- trigonal YGa<sub>2</sub>Ge<sub>2</sub> (yttrium gallium germanide) [P-3m1]: HSE06 hybrid DFT (remark: doubtful: it includes the strain energy of another functional's geometry) formation energy -0.40 eV per atom
- monoclinic GaIn<sub>3</sub>SbPAs<sub>2</sub> [Cm]: HSE06 hybrid DFT formation energy -0.29 eV per atom
- triclinic MnGeF<sub>6</sub> [P-1]: DFT (PBEsol) formation energy -2.41 eV per atom
- trigonal Mg<sub>3</sub>Hg<sub>2</sub>ZnSe<sub>6</sub> (magnesium mercury zinc selenide) [P3m1]: vdW-DF2 formation energy -0.83 eV per atom
- orthorhombic V-Mg compound V<sub>5</sub>Mg [Cmmm]: r2SCAN meta-GGA formation energy 0.21 eV per atom
- tetragonal NaAlVO<sub>4</sub> (sodium aluminum vanadium oxide) [I-4]: HSE06 hybrid DFT formation energy -2.64 eV per atom
- ZnGe2 [Fm-3m]: PET-OMat-S (machine-learned potential) formation energy 0.19 eV per atom
- Li3PSe4 [I-42m]: SevenNet-0 (machine-learned potential) formation energy -0.77 eV per atom
- CdZn5S4Se2 [P3m1]: r2SCAN meta-GGA formation energy -0.89 eV per atom
- rhombohedral Al<sub>2</sub>CO [R-3m]: DFT-LDA formation energy -1.47 eV per atom
- Sn4SSe3 [Pmmm]: HSE06 hybrid DFT formation energy -0.38 eV per atom
- tetragonal CdNi<sub>2</sub>Si<sub>2</sub> (cadmium nickel silicide) [I4/mmm]: DFT (PBEsol) formation energy -0.21 eV per atom
- monoclinic In<sub>2</sub>CdSiAsP<sub>3</sub> [Cm]: r2SCAN meta-GGA formation energy -0.32 eV per atom
- tetragonal ordered Sc<sub>0.8</sub>In<sub>0.2</sub>N [I4/m]: DFT-LDA (remark: doubtful: it includes the strain energy of another functional's geometry) formation energy -1.83 eV per atom
- tetragonal CaPdAlSi<sub>2</sub> (calcium palladium aluminum silicide) [I-4m2]: optB88-vdW formation energy -0.62 eV per atom
- tetragonal Li<sub>3</sub>Te<sub>2</sub> (lithium telluride) [P4mm]: AM05 formation energy -0.70 eV per atom
- tetragonal Ag<sub>2</sub>ZnSnTe<sub>4</sub> (silver zinc tin telluride) [I-4]: SOGGA formation energy -0.13 eV per atom
- cubic La-Y-Ga-Al compound LaYGaAl [F-43m]: HSE06 hybrid DFT formation energy -0.55 eV per atom
- orthorhombic Y-Au-Al compound YAuAl<sub>2</sub> [Cmcm]: vdW-DF-cx (remark: doubtful: it includes the strain energy of another functional's geometry) formation energy -0.71 eV per atom
- tetragonal Sn<sub>4</sub>PbSeTe<sub>4</sub> [I4mm]: r2SCAN+rVV10 formation energy -0.34 eV per atom
- ordered CsAsTe0.5S0.5Se2 [P1, triclinic]: PET-MAD-S 1.6 (machine-learned potential) formation energy -0.51 eV per atom
- tetragonal Au<sub>2</sub>CdI<sub>4</sub> (gold cadmium iodide) [I-42m]: PET-OMat-S (machine-learned potential) formation energy -0.35 eV per atom
- tetragonal CsRbCd<sub>2</sub>Sb<sub>2</sub> (cesium rubidium cadmium antimonide) [P4mm]: r2SCAN meta-GGA formation energy -0.52 eV per atom
- hexagonal Y<sub>3</sub>CuSnS<sub>7</sub> (yttrium copper tin sulfide) [P6<sub>3</sub>]: DFT-LDA (remark: doubtful: it includes the strain energy of another functional's geometry) formation energy -1.64 eV per atom
- tetragonal MgBeHg<sub>2</sub>S<sub>4</sub> (magnesium beryllium mercury sulfide) [I-42m]: HSE06 hybrid DFT formation energy -0.75 eV per atom
- rhombohedral SrIn<sub>2</sub>P<sub>2</sub> (strontium indium phosphide) [R-3m]: PET-OMat-S+D3(BJ) (machine-learned potential) formation energy -0.62 eV per atom
- orthorhombic BaIBr [Pnma]: optB88-vdW (remark: doubtful: it includes the strain energy of another functional's geometry) formation energy -2.48 eV per atom
- tetragonal Hf-Ni-Cu compound HfNiCu [I4mm]: RPA@r2SCAN formation energy -0.34 eV per atom
- monoclinic Sc<sub>2</sub>Si<sub>2</sub>S<sub>7</sub> [C2/m]: r2SCAN meta-GGA formation energy -1.25 eV per atom
- rhombohedral SnGeO<sub>3</sub> [R3]: r2SCAN+rVV10 formation energy -1.62 eV per atom
- Pt2ZnB [Imma]: DFT (PBEsol) formation energy -0.13 eV per atom
- orthorhombic ordered Mg<sub>0.75</sub>Cd<sub>0.25</sub>F<sub>2</sub> [Immm]: r2SCAN meta-GGA formation energy -3.46 eV per atom